## hexagonal Fe2O9Se3 [P63/m]
r2SCAN+U results
largest phonon frequency in the Brillouin zone: 914 1/cm
phonon band center: 366 1/cm
Debye characteristic temperature from the first moment of the phonon spectrum: 701 K
largest phonon band gap: 147 1/cm
ZPVE: 68.0 meV atom⁻¹
constant-volume specific heat (Cv, 298 K): 0.536 J g⁻¹ K⁻¹